At the r²SCAN level, CuPbSrO3 (space group Imm2) (at 10 GPa) shows a DOS near E_F (about ±0.2 eV) of 0.119 states/eV per atom.

According to GGA-PBEsol, fcc La (space group Fm-3m) has a DOS near E_F (about ±0.2 eV) of 1.855 states/eV per atom, an average Fermi velocity of 4.343 10⁵ m/s and an energy relative to hcp of -34.30 meV/atom.

According to vdW-DF-cx, ScB3N4 (space group Pmm2) (remark: doubtful) has a DOS near E_F (about ±0.2 eV) of 0.115 states/eV per atom.

According to GGA-PBE, YScCoNi (space group Pmc21) has a DOS near E_F (about ±0.2 eV) of 0.865 states/eV per atom.

At the WC level, antiperovskite SnCo3C (+2.4% biaxial strain in the (001) plane, other dimensions held) shows a DOS near E_F (about ±0.2 eV) of 0.790 states/eV per atom, a spin polarization P close to the Fermi level of -23.45 %, a maximum site-projected spin moment of 0.649 Bohr magnetons, an energy relative to the unstrained structure of 19.37 meV/atom and an average in-plane stress (tensile positive) of 11.15 GPa.

According to GGA-PBEsol, KInOSe (space group Pmm2) (+1.2% uniaxial strain along [100]) has a DOS near E_F (about ±0.2 eV) of 0.135 states/eV per atom, an energy relative to the unstrained structure of 0.730 meV/atom and an applied uniaxial stress (σ > 0 for tension) of 0.918 GPa.

According to DFT-LDA, rutile IrO2 has a DOS near E_F (about ±0.2 eV) of 0.507 states/eV per atom.

According to GGA-PBEsol, Ta5C2N3 (space group R-3m) (remark: doubtful) has a DOS near E_F (about ±0.2 eV) of 0.348 states/eV per atom.

According to GGA-PBE, InGaTe2 (space group R-3m) has a DOS near E_F (about ±0.2 eV) of 0.421 states/eV per atom and an average Fermi velocity of 9.222 10⁵ m/s.

According to rev-vdW-DF2, NbNCl (space group Pmn21) has a DOS near E_F (about ±0.2 eV) of 0.408 states/eV per atom.

At the GGA-PBE level, AgCuAl (space group P3m1) (+2.4% uniaxial strain along [0001]) shows a DOS near E_F (about ±0.2 eV) of 0.308 states/eV per atom and an average Fermi velocity of 9.249 10⁵ m/s.

According to MS2, Ge5Sn (space group P3m1) has a DOS near E_F (about ±0.2 eV) of 0.033 states/eV per atom.